crystal; symmetry; case; theory; result
Ge2Si4W3; Fmm2; under biaxial strain of +0.8% in the (010) plane; DFT-PBEsol; "strain energy E_s 2.950 meV atom⁻¹; ⟨σ_∥⟩ (tension positive) 4.219 GPa"
Ge2N4Si; Cc; -; DFT-PBE; "a-axis lattice constant 6.787 Å; lattice constant b 9.526 Å; unit-cell edge length c 5.835 Å; mass density 4.957 g/cc; mean nearest-neighbour distance 1.794 Å; lattice angle β of the conventional cell 125.4 degrees"